DFT results

1. In$_4$HgP$_4$S (R3m): r2SCAN+rVV10 basal-plane hole effective mass 0.40 m_e, hole mass parallel to the c-axis 2.0 m_e